Calculated properties

AgAsF6 (R-3, #148) was studied in r²SCAN, where its electron density of states mass equals 0.63 m_e, its effective density of conduction states at 300 K equals 1.3e+19 per cm³, its distance to the next conduction band equals 3.67 eV, its hole mass equals 35 m_e and its distance to the next valence band equals 0.00 eV.
Within r2SCAN+rVV10, Cs3Ca2PuCl9 (P-3m1, #164) is found to have an electron density of states mass of 1.6 m_e, an effective density of conduction states at 300 K of 5e+19 per cm³, a distance to the next conduction band of its spin of 0.00 eV, a hole density of states mass of 18 m_e, an effective density of valence states at 300 K of 1.9e+21 per cm³ and a distance to the next valence band of its spin of 0.00 eV.
Within r²SCAN, Li2PbMgCl6 (R3, #146) is found to have an electron density of states mass of 1.3 m_e, an effective density of conduction states at 300 K of 3.5e+19 per cm³, a distance to the next conduction band of 0.76 eV, a hole mass of 4.4 m_e, a hole density of states mass of 14 m_e and an effective density of valence states at 300 K of 1.3e+21 per cm³.
Within r²SCAN, RhSiTe (P21/c, #14) is found to have an electron density of states mass of 0.90 m_e, an effective density of conduction states at 300 K of 2.1e+19 per cm³, a distance to the next conduction band of 0.00 eV, a hole mass of 0.37 m_e, a hole density of states mass of 1.2 m_e and an effective density of valence states at 300 K of 3.2e+19 per cm³.
Within r²SCAN, TlCaP3O9 (P-6c2, #188) is found to have an electron density of states mass of 0.94 m_e, an effective density of conduction states at 300 K of 2.3e+19 per cm³, a distance to the next conduction band of 0.97 eV, a hole mass of 1.7 m_e, a hole density of states mass of 2.5 m_e and an effective density of valence states at 300 K of 1e+20 per cm³.
KSrAsO4·8H2O (I41md, #109) was studied in r²SCAN, where its electron density of states mass equals 0.55 m_e, its effective density of conduction states at 300 K equals 1e+19 per cm³, its distance to the next conduction band equals 0.93 eV, its hole mass equals 22 m_e, its hole density of states mass equals 13 m_e and its effective density of valence states at 300 K equals 1.2e+21 per cm³.
Cs3Np3ZrS8 (R-3m) was studied in r2SCAN+rVV10, where its electron density of states mass equals 0.25 m_e, its effective density of conduction states at 300 K equals 3.1e+18 per cm³, its distance to the next conduction band of its spin equals 0.29 eV, its distance to the conduction bottom of the other spin equals 0.33 eV, its hole mass equals 1.1 m_e and its hole density of states mass equals 1.5 m_e.
ordered GaTeBr0.5Cl0.5 (Cm, #8) was studied in r2SCAN+rVV10, where its electron density of states mass equals 0.64 m_e, its effective density of conduction states at 300 K equals 1.3e+19 per cm³, its distance to the next conduction band equals 2.21 eV, its hole mass equals 0.77 m_e, its hole density of states mass equals 1.2 m_e and its effective density of valence states at 300 K equals 3.4e+19 per cm³.